DFT results

formula  case  theory  remark  change in electron barrier height, ΔΦB,n (positive = higher EWF) [eV]
Y on Hf's site in a stack of amorphous HfO2 between TiN(001) electrodes  2.4 Å from the electrode's outer plane at interface 1, at a site bonded to 1 N + 5 O, 8.6×10¹³ per cm²  HSE  one site in one model; another form of the defect shifts it differently; only its sign was checked against measurements  0.34